First-principles data

[HSE06 on r2SCAN geometries] a-InGaO (In:Ga = 3:1), O atom (bonded to 3 In and 1 Ga at 1.98 to 2.54 Å), defect-free, quenched sample 1 (remark: such values missed their lab check; a learned potential made the glass): quadrupole coupling C_Q of ¹⁷O = 2.41 MHz
[LAK on r2SCAN geometries] low-density amorphous InGaZnO4 (5.24 g/cm³), O atom (bonded to 1 In and 3 Zn; to 3 Zn without the defect; 3.25 Å from the defect) at interstitial H (charge -1; as a hydroxyl; nearest metals Zn at 2.4 Å, Ga at 2.6 Å, In at 2.6 Å, In at 2.7 Å and Ga at 2.9 Å) (remark: such values missed their lab check; a learned potential made the glass; metals trap two of the electrons, and in HSE06 such forms are almost never as stable as charge +1): quadrupole coupling C_Q of ¹⁷O = 1.11 MHz
[LAK on r2SCAN geometries] amorphous 3:2:1 indium-gallium-zinc oxide, O atom (bonded to 3 In and 1 Ga; 3.31 Å from the defect) at interstitial H (charge +1; as a hydroxyl; nearest metals Zn at 2.4 Å, Ga at 2.5 Å, In at 2.6 Å, In at 2.9 Å and Ga at 3.0 Å) (remark: such values missed their lab check; a learned potential made the glass): quadrupole coupling C_Q of ¹⁷O = -1.82 MHz
[HSE06 on r2SCAN geometries] amorphous In-Ga-Zn oxide (In:Ga:Zn = 2:1:1), O atom (bonded to 1 In, 1 Ga and 1 Zn; 2.96 Å from the defect) at interstitial H (charge -1; as H on metal; nearest metals Zn at 1.6 Å, In at 1.8 Å, In at 3.2 Å, In at 3.4 Å and Ga at 3.5 Å) (remark: such values missed their lab check; a learned potential made the glass; usually not the lowest form at this charge; includes a lasting rearrangement of the glass): quadrupole coupling C_Q of ¹⁷O = 5.48 MHz
[LAK on r2SCAN geometries] amorphous 2:1:2 indium-gallium-zinc oxide, O atom (bonded to 1 Ga and 3 Zn; 3.85 Å from the defect) at an O vacancy holding one H (charge -1; as H on metal; the missing O was bonded to 1 In, 1 Ga and 1 Zn; nearest metals Ga at 1.8 Å, Zn at 2.0 Å, In at 2.5 Å, Zn at 3.0 Å and Zn at 3.3 Å) (remark: such values missed their lab check; a learned potential made the glass; it may ionize in a larger cell; metals trap two of the electrons, and in HSE06 such forms are almost never as stable as charge +1; includes a lasting rearrangement of the glass): quadrupole coupling C_Q of ¹⁷O = 2.65 MHz
[r2SCAN] amorphous In-Ga oxide (In:Ga = 1:2), O atom (bonded to 1 In and 3 Ga; 2.87 Å from the defect) at interstitial H (charge -1; as H on metal; nearest metals In at 1.9 Å, In at 1.9 Å, Ga at 2.7 Å, Ga at 2.8 Å and Ga at 3.3 Å) (remark: such values missed their lab check; a learned potential made the glass; usually not the lowest form at this charge): quadrupole coupling C_Q of ¹⁷O = 3.42 MHz, field-gradient asymmetry η = 0.69
[r2SCAN] amorphous In-Ga-Zn oxide (In:Ga:Zn = 10:1:1), O atom (bonded to 2 In, 1 Ga and 1 Zn; 2.44 Å from the defect) at interstitial H (charge -1; as H on metal; nearest metals Zn at 1.8 Å, In at 2.0 Å, In at 2.1 Å, Zn at 3.2 Å and In at 3.3 Å) (remark: such values missed their lab check; a learned potential made the glass; usually not the lowest form at this charge; the sign means little, as η is near 1): quadrupole coupling C_Q of ¹⁷O = -2.27 MHz, field-gradient asymmetry η = 0.90
[r2SCAN] a-GaZnO (Ga:Zn = 2:1), O atom (bonded to 2 Ga and 1 Zn; 3.49 Å from the defect) at interstitial H (charge -1; as a hydroxyl; nearest metals Zn at 2.6 Å, Zn at 2.6 Å, Zn at 2.6 Å, Zn at 2.7 Å and Zn at 2.7 Å) (remark: such values missed their lab check; a learned potential made the glass; metals trap two of the electrons, and in HSE06 such forms are almost never as stable as charge +1; includes a lasting rearrangement of the glass; the sign means little, as η is near 1): quadrupole coupling C_Q of ¹⁷O = 4.48 MHz, field-gradient asymmetry η = 0.96
[r2SCAN] amorphous 3:1:1 indium-gallium-zinc oxide, O atom (bonded to 2 In and 1 Ga; to 3 In and 1 Ga without the defect; 3.34 Å from the defect) at an O vacancy holding one H (charge -1; as H on metal; the missing O was bonded to 2 In and 1 Ga; nearest metals Ga at 1.9 Å, In at 2.2 Å, In at 2.5 Å, In at 3.5 Å and In at 3.7 Å) (remark: such values missed their lab check; a learned potential made the glass; it may ionize in a larger cell; metals trap two of the electrons, and in HSE06 such forms are almost never as stable as charge +1): quadrupole coupling C_Q of ¹⁷O = 4.35 MHz, field-gradient asymmetry η = 0.62
[HSE06 on r2SCAN geometries] amorphous 1:3:6 indium-gallium-zinc oxide, O atom (bonded to 1 Ga and 2 Zn; 3.70 Å from the defect) at an O vacancy (charge +2; the missing O was bonded to 1 In and 2 Zn; nearest metals In at 2.1 Å, Zn at 2.3 Å, Zn at 3.0 Å, Ga at 3.3 Å and Zn at 3.4 Å) (remark: such values missed their lab check; a learned potential made the glass): quadrupole coupling C_Q of ¹⁷O = 6.72 MHz
[r2SCAN] amorphous In-Ga-Zn oxide (In:Ga:Zn = 5:1:3), O atom (bonded to 2 In and 1 Ga; 2.92 Å from the defect) at an O vacancy holding two H (charge 0; as two H on metals; the missing O was bonded to 3 In and 1 Zn; nearest metals In at 1.9 Å, In at 2.5 Å, In at 2.5 Å, Zn at 2.6 Å and In at 3.6 Å) (remark: such values missed their lab check; a learned potential made the glass): quadrupole coupling C_Q of ¹⁷O = 4.69 MHz, field-gradient asymmetry η = 0.36
[HSE06 on r2SCAN geometries] amorphous 3:1:2 indium-gallium-zinc oxide, O atom (bonded to 4 In; 2.97 Å from the defect) at interstitial H (charge -1; as H on metal; nearest metals In at 1.8 Å, In at 2.1 Å, Zn at 2.6 Å, Ga at 3.1 Å and In at 3.2 Å) (remark: such values missed their lab check; a learned potential made the glass; usually not the lowest form at this charge): quadrupole coupling C_Q of ¹⁷O = -2.55 MHz
[r2SCAN] a-GaZnO (Ga:Zn = 1:2), O atom (bonded to 2 Ga; 3.88 Å from the defect) at interstitial H (charge -1; as a hydroxyl; nearest metals Zn at 2.5 Å, Zn at 2.7 Å, Zn at 2.8 Å, Ga at 2.9 Å and Ga at 3.0 Å) (remark: such values missed their lab check; a learned potential made the glass; it may ionize in a larger cell; metals trap two of the electrons, and in HSE06 such forms are almost never as stable as charge +1): quadrupole coupling C_Q of ¹⁷O = -4.95 MHz, field-gradient asymmetry η = 0.80
[r2SCAN] amorphous Ga2O3, O atom (bonded to 3 Ga; 3.68 Å from the defect) at an O vacancy holding one H (charge +1; as H on metal; the missing O was bonded to 3 Ga; nearest metals Ga at 1.8 Å, Ga at 1.9 Å, Ga at 2.4 Å, Ga at 3.3 Å and Ga at 3.6 Å) (remark: such values missed their lab check; a learned potential made the glass): quadrupole coupling C_Q of ¹⁷O = 7.08 MHz, field-gradient asymmetry η = 0.29
[r2SCAN] amorphous 5:1:6 indium-gallium-zinc oxide, O atom (bonded to 1 In, 1 Ga and 2 Zn; 2.98 Å from the defect) at interstitial H (charge -1; as H on metal; nearest metals Zn at 1.7 Å, In at 2.0 Å, In at 2.6 Å, Zn at 3.0 Å and Ga at 3.1 Å) (remark: such values missed their lab check; a learned potential made the glass; usually not the lowest form at this charge): quadrupole coupling C_Q of ¹⁷O = 3.76 MHz, field-gradient asymmetry η = 0.62
[HSE06 on r2SCAN geometries] amorphous 1:1:2 indium-gallium-zinc oxide, O atom (bonded to 1 In, 1 Ga and 1 Zn; 3.81 Å from the defect) at interstitial H (charge -1; as a hydroxyl; nearest metals Zn at 2.5 Å, In at 2.6 Å, Zn at 2.6 Å, Zn at 2.9 Å and Zn at 3.0 Å) (remark: such values missed their lab check; a learned potential made the glass; it may ionize in a larger cell; metals trap two of the electrons, and in HSE06 such forms are almost never as stable as charge +1; includes a lasting rearrangement of the glass): quadrupole coupling C_Q of ¹⁷O = 5.65 MHz
[LAK on r2SCAN geometries] a-InZnO (In:Zn = 1:2), O atom (bonded to 4 Zn at 1.96 to 2.05 Å), defect-free, quenched sample 1 (remark: such values missed their lab check; a learned potential made the glass): quadrupole coupling C_Q of ¹⁷O = 1.79 MHz
[r2SCAN] amorphous 2:1:3 indium-gallium-zinc oxide, O atom (bonded to 1 In and 3 Zn; 2.61 Å from the defect) at an O vacancy holding two H (charge 0; as two H on metals; the missing O was bonded to 1 In, 1 Ga and 2 Zn; nearest metals Ga at 1.9 Å, Zn at 2.1 Å, Zn at 2.1 Å, In at 2.4 Å and Zn at 3.3 Å) (remark: such values missed their lab check; a learned potential made the glass): quadrupole coupling C_Q of ¹⁷O = 1.58 MHz, field-gradient asymmetry η = 0.37
[LAK on r2SCAN geometries] a-InGaO (In:Ga = 1:5), O atom (bonded to 1 In and 2 Ga; 2.92 Å from the defect) at an O vacancy (charge 0; the missing O was bonded to 3 Ga; nearest metals Ga at 1.5 Å, Ga at 1.6 Å, Ga at 2.3 Å, In at 3.1 Å and Ga at 3.4 Å) (remark: such values missed their lab check; a learned potential made the glass; the sign means little, as η is near 1): quadrupole coupling C_Q of ¹⁷O = 5.03 MHz
[HSE06 on r2SCAN geometries] amorphous 2:2:1 indium-gallium-zinc oxide, O atom (bonded to 2 In, 1 Ga and 1 Zn; 2.77 Å from the defect) at interstitial H (charge -1; as H on metal; nearest metals In at 1.8 Å, In at 2.0 Å, Ga at 2.8 Å, In at 3.1 Å and Zn at 3.2 Å) (remark: such values missed their lab check; a learned potential made the glass; usually not the lowest form at this charge): quadrupole coupling C_Q of ¹⁷O = 3.35 MHz
[LAK on r2SCAN geometries] amorphous In-Ga-Zn oxide (In:Ga:Zn = 1:2:1), O atom (bonded to 1 In and 2 Ga; 3.18 Å from the defect) at interstitial H (charge -1; as a hydroxyl; nearest metals Zn at 2.3 Å, Zn at 2.4 Å, Ga at 2.5 Å, In at 2.7 Å and In at 3.0 Å) (remark: such values missed their lab check; a learned potential made the glass; metals trap two of the electrons, and in HSE06 such forms are almost never as stable as charge +1): quadrupole coupling C_Q of ¹⁷O = 4.90 MHz
[r2SCAN with semicore states] a-GaZnO (Ga:Zn = 5:1), O atom (bonded to 2 Ga and 1 Zn at 1.89 to 1.91 Å), defect-free, quenched sample 1 (remark: such values missed their lab check; a learned potential made the glass): quadrupole coupling C_Q of ¹⁷O = 4.21 MHz
[r2SCAN] amorphous 1:4:1 indium-gallium-zinc oxide, O atom (bonded to 4 Ga; 2.84 Å from the defect) at interstitial H (charge -1; as a hydroxyl; nearest metals Ga at 2.6 Å, In at 2.7 Å, In at 2.8 Å, In at 2.9 Å and Zn at 2.9 Å) (remark: such values missed their lab check; a learned potential made the glass; metals trap two of the electrons, and in HSE06 such forms are almost never as stable as charge +1; includes a lasting rearrangement of the glass): quadrupole coupling C_Q of ¹⁷O = 4.19 MHz, field-gradient asymmetry η = 0.17
[r2SCAN] a-InZnO (In:Zn = 1:3), O atom (bonded to 3 In and 1 Zn; 2.54 Å from the defect) at interstitial H (charge -1; as H on metal; nearest metals Zn at 1.6 Å, Zn at 1.7 Å, In at 2.7 Å, Zn at 2.7 Å and In at 2.8 Å) (remark: such values missed their lab check; a learned potential made the glass; usually not the lowest form at this charge): quadrupole coupling C_Q of ¹⁷O = -1.62 MHz, field-gradient asymmetry η = 0.87
[HSE06 on r2SCAN geometries] a-InZnO (In:Zn = 1:5), O atom (bonded to 1 In and 3 Zn; 3.00 Å from the defect) at an O vacancy holding one H (charge -1; as H on metal; the missing O was bonded to 4 Zn; nearest metals Zn at 1.8 Å, Zn at 1.9 Å, Zn at 2.4 Å, Zn at 2.6 Å and Zn at 3.2 Å) (remark: such values missed their lab check; a learned potential made the glass; it may ionize in a larger cell; metals trap two of the electrons, and in HSE06 such forms are almost never as stable as charge +1): quadrupole coupling C_Q of ¹⁷O = -1.12 MHz
[HSE06 on r2SCAN geometries] amorphous In-Zn oxide (In:Zn = 1:1), O atom (bonded to 2 In and 2 Zn; to 2 In and 1 Zn without the defect; 3.82 Å from the defect) at interstitial H (charge -1; as a hydroxyl; nearest metals In at 2.7 Å, In at 2.7 Å, In at 2.9 Å, In at 3.1 Å and Zn at 3.1 Å) (remark: such values missed their lab check; a learned potential made the glass; it may ionize in a larger cell; metals trap two of the electrons, and in HSE06 such forms are almost never as stable as charge +1; includes a lasting rearrangement of the glass; the sign means little, as η is near 1): quadrupole coupling C_Q of ¹⁷O = 2.61 MHz